* bixbyite In2O3 [Ia-3], Mg on In's site next to Si on In's site, charge +1, spin 1/2, on the In site with 6 O at a mean 2.18 Å and the In site with 6 O at a mean 2.19 Å, about C1 symmetry, nucleus: In with 6 O at 2.13 to 2.23 Å, 4.76 Å from the atom with the most spin: HSE06 (remark: a lower, rearranged state exists) quadrupolar coupling constant CQ of ¹¹⁵In 113 MHz, η 0.82, Voronoi spin population of the atom 0.001 electrons, net s-electron spin within the atom's projector augmented-wave sphere -0.001 electrons, d-orbital spin population in the atom's PAW sphere 0.001 electrons